Formula & Space group & System & Functional & Median free path (heat carriers) [nm] & Median speed (heat carriers) [km/s] & Median lifetime (heat carriers) [ps] \\
\hline
As$_{2}$BaCrO$_{8}$ & C2/m & at T = 600 K & r²SCAN+U & 1.4 & 2.5 & 0.56 \\